Mn$_{4}$N$_{3}$ [I4/mmm, no. 139] / DFT-r2SCAN / N(E) within ~0.4 eV of E$_{F}$ 0.372 states/eV per atom / DOS spin polarization near E$_{F}$ 45.86 % / max. atomic spin moment m$_{s}$ 3.482 μ_B
Ba$_{2}$Pt$_{6}$BGe [R$\bar{3}$m, no. 166] / DFT-r2SCAN / N(E) within ~0.4 eV of E$_{F}$ 0.322 states/eV per atom
Ti3TaIn2C2 [P3m1], Nb substituting for Ta, 1 in 4 / DFT-r2SCAN / N(E) within ~0.4 eV of E$_{F}$ 0.354 states/eV per atom
ordered Zr$_{0.5}$Ti$_{0.5}$TaN$_{2}$ [Pmm2, no. 25], neutral vacant N site (Va$_\text{N}$) (next to 3 Ta, 1 Ti and 2 Zr), supercell of 32 atoms / DFT-r2SCAN / N(E) within ~0.4 eV of E$_{F}$ 0.361 states/eV per atom
Fe$_{2}$Si [P$\bar{3}$m1, no. 164], vanadium dopant on a Fe site (next to 2 Fe and 6 Si), 1/24 substitution / EV93 / N(E) within ~0.4 eV of E$_{F}$ 0.628 states/eV per atom / DOS spin polarization near E$_{F}$ 26.34 % / total magnetization of the cell 25.49 μ_B / max. atomic spin moment m$_{s}$ 2.619 μ_B
super-Cmcm InSb, Sn dopant on a Sb site (Sn$_\text{Sb}$) (6-fold site), 1/12 substitution / DFT-PBEsol (remark: doubtful) / N(E) within ~0.4 eV of E$_{F}$ 0.383 states/eV per atom
ScHfAg$_{4}$ [P4/mmm, no. 123], neutral Ag on the Sc site (Ag$_\text{Sc}$), supercell of 24 atoms / DFT (LDA) / N(E) within ~0.4 eV of E$_{F}$ 0.514 states/eV per atom
Ca2PdAu [Cmmm] / HSEsol / N(E) within ~0.4 eV of E$_{F}$ 0.375 states/eV per atom
Pd$_{3}$Ag [Cmmm, no. 65] / DFT (LDA) / N(E) within ~0.4 eV of E$_{F}$ 1.152 states/eV per atom
Y$_{3}$Ir$_{2}$NiAl$_{3}$ [P31m, no. 157], neutral native Al interstitial (Al$_\text{i}$), supercell of 27 atoms / DFT-r2SCAN / N(E) within ~0.4 eV of E$_{F}$ 0.501 states/eV per atom
HfTa$_{2}$VC$_{3}$ [R3m, no. 160] / DFT-r2SCAN / N(E) within ~0.4 eV of E$_{F}$ 0.549 states/eV per atom
WTlOBr4 [P-1], N substituting for O, 1 in 4 / DFT-r2SCAN / N(E) within ~0.4 eV of E$_{F}$ 0.528 states/eV per atom
TiNbZnSn [Pmmm, no. 47], neutral vacant Sn site (Va$_\text{Sn}$), supercell of 32 atoms / BEEF-vdW / N(E) within ~0.4 eV of E$_{F}$ 0.626 states/eV per atom
Nb$_{2}$CrMn [P4/mmm, no. 123], neutral vacant Nb site (Va$_\text{Nb}$), supercell of 32 atoms / DFT-r2SCAN / N(E) within ~0.4 eV of E$_{F}$ 0.968 states/eV per atom
Hf$_{3}$Rh$_{2}$PdGaAl$_{2}$ [Cm, no. 8], Mn dopant on a Rh site (Mn$_\text{Rh}$), 1/6 substitution / DFT-r2SCAN / N(E) within ~0.4 eV of E$_{F}$ 0.468 states/eV per atom
Ti$_{2}$NbIn [Fm$\bar{3}$m, no. 225], Pb dopant on an In site (Pb$_\text{In}$), 1/8 substitution / WC / N(E) within ~0.4 eV of E$_{F}$ 0.970 states/eV per atom
Zr$_{2}$Pd$_{9}$Zn [P4/mmm, no. 123], Ta dopant on a Zr site (Ta$_\text{Zr}$), 1/4 substitution / DFT-PBEsol / N(E) within ~0.4 eV of E$_{F}$ 0.453 states/eV per atom
Ta$_{3}$NiS$_{6}$ [P6$_{3}$22, no. 182] / DFT-PBEsol / N(E) within ~0.4 eV of E$_{F}$ 0.509 states/eV per atom / DOS spin polarization near E$_{F}$ 0.29 % / max. atomic spin moment m$_{s}$ 0.679 μ_B
Au$_{3}$Cu$_{2}$In [Cmmm, no. 65] / r2SCAN+SOC / N(E) within ~0.4 eV of E$_{F}$ 0.285 states/eV per atom
ordered PtS$_{0.5}$Se$_{1.25}$Te$_{0.25}$ [P3m1, no. 156], neutral vacant Se site (Va$_\text{Se}$) (site 2 of 5), supercell of 36 atoms / HSE06+D3(BJ) / N(E) within ~0.4 eV of E$_{F}$ 0.218 states/eV per atom
MgLa$_{2}$CoC [P4/mmm, no. 123], Fe dopant on a Co site (Fe$_\text{Co}$), 1/6 substitution / DFT-PBEsol / N(E) within ~0.4 eV of E$_{F}$ 0.675 states/eV per atom
Ba$_{2}$TiNbO$_{6}$ [Fm$\bar{3}$m, no. 225], neutral interstitial H atom (H$_\text{i}$), supercell of 30 atoms / DFT-PBEsol / N(E) within ~0.4 eV of E$_{F}$ 0.243 states/eV per atom
Zr$_{3}$Se$_{2}$ [I4/mmm, no. 139], C dopant on a Se site (C$_\text{Se}$), with 10% carbon / DFT-PBEsol / N(E) within ~0.4 eV of E$_{F}$ 0.639 states/eV per atom
ordered Sr$_{0.5}$Ca$_{0.5}$Mg$_{0.25}$Zn$_{0.75}$ [Fmmm, no. 69] / DFT-r2SCAN / N(E) within ~0.4 eV of E$_{F}$ 0.737 states/eV per atom / mixing energy relative to Sr$_{4}$MgZn$_{3}$ and Ca$_{4}$MgZn$_{3}$ in the I4/mmm structure 11.05 meV atom⁻¹